First-principles data

Ca2Mg4Te3S3 in C2/m
functional: PET-OMAD-S (machine-learned potential)
modulus of rigidity (Hill average): 26.44 GPa
Young's modulus (Voigt–Reuss–Hill average): 65.38 GPa
largest normal-mode wavenumber at the simulation cell's Brillouin-zone center: 313.4 cm-1
energy relative to the composition-weighted average of CaMg₂S₃ and CaMg₂Te₃ in their P3̄m1 forms: 83.41 meV atom⁻¹
Hill-averaged Poisson ratio: 0.237
aggregate compressional wave velocity V_P: 4.449 km/s

TiGeTe in P4/nmm, No. 129
functional: PBEsol
modulus of rigidity (Hill average): 70.78 GPa
Young's modulus (Voigt–Reuss–Hill average): 172.1 GPa
elastic stiffness constant C11: 176.0 GPa
elastic stiffness constant C12: 72.87 GPa
elastic stiffness constant C13: 61.69 GPa
elastic stiffness constant C33: 164.6 GPa

SnGa₂GeSe₂ in R3m, No. 160
functional: rVV10
modulus of rigidity (Hill average): 15.61 GPa
Young's modulus (Voigt–Reuss–Hill average): 40.45 GPa
elastic stiffness constant C11: 68.86 GPa
elastic stiffness constant C12: 26.83 GPa
elastic stiffness constant C13: 17.29 GPa
elastic stiffness constant C33: 45.35 GPa

Zn₅BeSe₆ in P3m1, No. 156
functional: PET-MAD-S 1.6 (machine-learned potential)
modulus of rigidity (Hill average): 31.35 GPa
Young's modulus (Voigt–Reuss–Hill average): 80.53 GPa
elastic stiffness constant C11: 104.5 GPa
elastic stiffness constant C12: 44.03 GPa
elastic stiffness constant C13: 33.27 GPa
elastic stiffness constant C33: 130.8 GPa

Zr3RhZn3Ge2 in P-62m
functional: PET-MAD-S 1.6 (machine-learned potential)
modulus of rigidity (Hill average): 61.95 GPa
Young's modulus (Voigt–Reuss–Hill average): 160.3 GPa
elastic stiffness constant C11: 190.4 GPa
elastic stiffness constant C12: 69.86 GPa
elastic stiffness constant C13: 115.3 GPa
elastic stiffness constant C33: 203.4 GPa

B₆NP₅ in Pmm2, No. 25
functional: PET-OMat-S (machine-learned potential)
modulus of rigidity (Hill average): 108.6 GPa
Young's modulus (Voigt–Reuss–Hill average): 268.4 GPa
Hill-averaged Poisson ratio: 0.235
empirical Vickers hardness estimate: 16.40 GPa
aggregate compressional wave velocity V_P: 10.20 km/s
transverse sound velocity v_t of the polycrystalline aggregate: 6.003 km/s

Nb4SiC2Sb in P-6m2
functional: SevenNet-l3i5 (machine-learned potential)
modulus of rigidity (Hill average): 61.03 GPa
Young's modulus (Voigt–Reuss–Hill average): 163.2 GPa
elastic stiffness constant C11: 239.5 GPa
elastic stiffness constant C12: 121.4 GPa
elastic stiffness constant C13: 134.2 GPa
elastic stiffness constant C33: 247.0 GPa

B4N2PAs in P3m1
functional: PET-OMat-S (machine-learned potential)
modulus of rigidity (Hill average): 124.3 GPa
Young's modulus (Voigt–Reuss–Hill average): 306.8 GPa
elastic stiffness constant C11: 304.9 GPa
elastic stiffness constant C12: 129.2 GPa
elastic stiffness constant C13: 87.02 GPa
elastic stiffness constant C33: 550.8 GPa